We ran r2SCAN with HSE06 band edges on interstitial As in wurtzite AlAs (P63mc) (in the growth that favours it most) (remark: further charges may be stable) and found that its formation energy with Fermi level at valence band top (charge -3) is 9.63 eV.
When a (110)-oriented La1 Mg2 N4 Nb1 surface (Pmn21, No. 31) (La-terminated, with N beneath, from the bulk band edges) is calculated with r2SCAN, the ionization potential is 3.29 eV.